Simulation summary

| Crystal | Space group | Functional | B0 [GPa] |
|---|---|---|---|
| monoclinic Tl2Sr3Mn4O12 | C2/m | r2SCAN meta-GGA | 72 |
| triclinic Bi3SnTa3WO16 | P-1 | r2SCAN meta-GGA | 100 |
| monoclinic Ga2Ge2O7 | P2/m | r2SCAN meta-GGA | 203 |
| monoclinic K2Na2Nd4Nb2O13 | C2/c | r2SCAN meta-GGA | 89 |
| cubic CuAsTe | P213 | r2SCAN meta-GGA | 74 |
| tetragonal Li3AgIn4S8 | P-4 | r2SCAN meta-GGA | 44 |
| NiRu3Pt3 | Pnma | r2SCAN meta-GGA | 273 |
| orthorhombic AlZr6N4 | Cmcm | r2SCAN meta-GGA | 189 |